Task: estimate the r2SCAN+rVV10 result for Bi(0001) [R-3m] on Cu3Au(111) [Pm-3m].
Answer: work per unit area to separate the interface into two free surfaces 1.16 J m-2, smallest cross-interface atomic separation 2.84 Å and contact potential difference -0.805 eV

Task: estimate the r2SCAN+rVV10 with HSE06 band edges result for NbBO4(110) [I41/amd] on a SrTiO3(100) [Pm-3m] substrate.
Answer: Ev(film) - Ev(substrate) -0.589 eV and Ec(film) - Ec(substrate) 0.378 eV

Q: What does HSE06 + SOC give for the junction between ZnCdSe (Zn fraction 0.125) and Zn0.4375Cd0.5625S0.25Se0.75 on a (001) Zn0.25Cd0.75Se substrate?
A: The Ec(second layer) - Ec(first layer) is 0.217 eV, the Ev(first layer) - Ev(second layer) is 0.0428 eV, the theoretical bandgap of the first layer is 1.44 eV and the theoretical bandgap of the second layer is 1.70 eV.

Task: estimate the r2SCAN+rVV10 result for Fd-3m MgSc2S4(100) on Fd-3m C(100), fit 3.
Answer: smallest cross-interface atomic separation 1.77 Å

Task: estimate the r2SCAN+rVV10 with HSE06 band edges result for B(11-20) [R-3m] on a BN(110) [F-43m] substrate.
Answer: Ev(film) - Ev(substrate) 4.88 eV and Ec(film) - Ec(substrate) 1.14 eV

Q: What does r2SCAN+rVV10 with HSE06 band edges give for Pnma CaZrO3(010) on Pm-3m SrTiO3(100)?
A: The Ev(film) - Ev(substrate) is -0.464 eV and the Ec(film) - Ec(substrate) is 1.83 eV.

Task: estimate the r²SCAN result for Sn3Tc on amorphous ZrO2 (remark: a learned potential made the glass).
Answer: work function of the metal surface exposed by separating the interface 4.29 eV and unrelaxed Wad 0.419 J m-2

Task: estimate the r2SCAN+rVV10 result for I4/m Ti5Se4(110) on Pm-3m YPd3(110).
Answer: work per unit area to separate the interface into two free surfaces 1.91 J m-2, smallest cross-interface atomic separation 2.36 Å and contact potential difference -0.891 eV

Q: What does r2SCAN+rVV10 with HSE06 band edges give for monolayer MoSi2N4 on MoSi2(110) (remark: this method failed a lab check: a barrier's change between two contacts, against spectra)?
A: The Schottky barrier height for electrons is 0.205 eV and the Schottky barrier height for holes is 2.17 eV.

Q: What does r2SCAN+rVV10 give for RuAl(100) [Pm-3m] on BaCl2(100) [Pnma]?
A: The smallest cross-interface atomic separation is 2.38 Å and the interface dipole is 0.430 eV.

Task: estimate the r2SCAN+rVV10 with HSE06 band edges result for OsSb2(010) [Pnnm] on an InP(110) [F-43m] substrate.
Answer: Ev(film) - Ev(substrate) 0.137 eV and Ec(film) - Ec(substrate) -0.360 eV

Task: estimate the r2SCAN+rVV10 result for Fm-3m YSe(100) on Fm-3m Ir(100).
Answer: work per unit area to separate the interface into two free surfaces 3.25 J m-2, smallest cross-interface atomic separation 2.68 Å and contact potential difference -3.06 eV

Q: What does r2SCAN+rVV10 give for InN(11-20) [P63mc] on FeSe2(101) [Pnnm]?
A: The work per unit area to separate the interface into two free surfaces is 1.21 J m-2, the smallest cross-interface atomic separation is 2.33 Å and the interface dipole is -0.291 eV.

Task: estimate the r2SCAN+rVV10 with HSE06 band edges result for KCuO2(110) [Cmcm] on a BaTiO3(110) [P4mm] substrate.
Answer: Ev(film) - Ev(substrate) 0.0353 eV and Ec(film) - Ec(substrate) -0.306 eV

Q: What does r2SCAN+rVV10 with HSE06 band edges give for MoO2(010) [P21/c] on AgScSe2(10-12) [P-3m1] (remark: this method failed a lab check: a barrier's change between two metals on one substrate)?
A: The Schottky barrier height for electrons is 1.27 eV and the Schottky barrier height for holes is 0.0827 eV.

Q: What does r2SCAN+rVV10 give for Sn(100) [I41/amd] on Pd4S(100) [P-421c], lattice match 2?
A: The work per unit area to separate the interface into two free surfaces is 2.99 J m-2, the smallest cross-interface atomic separation is 2.56 Å and the contact potential difference is -0.782 eV.